In2AlGaP2Sb2 [Cm] (-0.8% biaxial strain in the (010) plane) was studied in TPSSh, where its computed minimum vertical band gap equals 1.062 eV.